Computed values

r²SCAN gives a neutral vacancy on the titanium sublattice (V(Ti)) (site 1 of 2) in HfZrTi4N6 (C2/m) (24-atom supercell, referenced to the pure elements) a defect formation enthalpy ΔHf of 3.25 eV.
PBE+D3 predicts that a neutral Lu vacancy in LaLuCO (R3m) (28-atom cell, from the pure elements) (remark: doubtful: it includes the strain energy of another functional's geometry) has a defect formation enthalpy ΔHf of 6.01 eV.
PET-OMat-S (machine-learned potential) predicts that a neutral vacancy on the nickel sublattice (V(Ni)) in CoNi2Si6 (Immm) (36-atom supercell, referenced to the pure elements) has a defect formation enthalpy ΔHf of 2.48 eV.
r²SCAN gives a neutral B vacancy in AlB2-type TiB2 (P6/mmm) (24-atom cell, Ti-rich) a defect formation enthalpy ΔHf of 1.99 eV.
SevenNet-l3i5 (machine-learned potential) predicts that a neutral vacancy on the copper sublattice (V(Cu)) (next to 5 Al and 7 Cu) in Cu3Al (P21/m) (supercell of 32 atoms, under copper-rich conditions) has a defect formation enthalpy ΔHf of 1.07 eV.
PET-OMAD-S (machine-learned potential) gives neutral antisite arsenic on the aluminum sublattice (As(Al)) in Ga2AlAs3 (Cm) (30-atom supercell, referenced to the pure elements) a defect formation enthalpy ΔHf of 2.08 eV.
r²SCAN predicts that a neutral N vacancy (site 1 of 4) in GeSi2N4 (Cc) (28-atom cell, from the pure elements) (remark: doubtful: it includes the strain energy of another functional's geometry) has a defect formation enthalpy ΔHf of 4.49 eV.
GGA-PBE predicts that neutral antisite hafnium on the zirconium sublattice (Hf(Zr)) in Hf3ZrC4 (Pmmm) (32-atom supercell, referenced to the pure elements) has a defect formation enthalpy ΔHf of -0.13 eV.
MACE-MPA-0+D3(BJ) (machine-learned potential) predicts that a neutral hydrogen interstitial (H(i)) in γ-gallium selenide (R3m) (supercell of 28 atoms, under gallium-rich conditions) has a defect formation enthalpy ΔHf of 0.66 eV.
TPSS predicts that a neutral vacancy on the antimony sublattice (V(Sb)) in SnSb2Te4 (R-3m) (28-atom supercell, referenced to the pure elements) (remark: doubtful: it includes the strain energy of another functional's geometry) has a defect formation enthalpy ΔHf of 1.17 eV.
MACE-MPA-0 (machine-learned potential) predicts that the neutral oxygen self-interstitial (O(i)) in Sn3SiO8 (Cmmm) (24-atom supercell, referenced to the pure elements) has a defect formation enthalpy ΔHf of 2.24 eV.
PET-OMat-S (machine-learned potential) gives neutral antisite bromine on the sulfur sublattice (Br(S)) (6-fold site) in Mo2SBr2 (Cmcm) (30-atom supercell, referenced to the pure elements) (remark: doubtful: it includes the strain energy of another functional's geometry) a defect formation enthalpy ΔHf of 2.17 eV.
MACE-MPA-0 (machine-learned potential) gives a neutral vacancy on the gallium sublattice (V(Ga)) in AlGaMgO4 (R3m) (28-atom supercell, referenced to the pure elements) a defect formation enthalpy ΔHf of 7.41 eV.
r²SCAN+D3(BJ) gives a neutral Se-on-Bi antisite (next to 3 Bi and 3 Se) in laitakarite (Bi4Se3) (R-3m) (28-atom cell, Se-rich) (remark: doubtful: it includes the strain energy of another functional's geometry) a defect formation enthalpy ΔHf of -1.02 eV.
MS2 predicts that a neutral vacancy on the germanium sublattice (V(Ge)) (site 2 of 2) in Ge3As4 (P31c) (supercell of 28 atoms, under germanium-rich conditions) (remark: doubtful: it includes the strain energy of another functional's geometry) has a defect formation enthalpy ΔHf of 0.88 eV.
GGA-PBEsol predicts that neutral antisite indium on the gallium sublattice (In(Ga)) (site 1 of 3) in InGaAs2 (P1) (24-atom supercell, referenced to the pure elements) has a defect formation enthalpy ΔHf of 0.30 eV.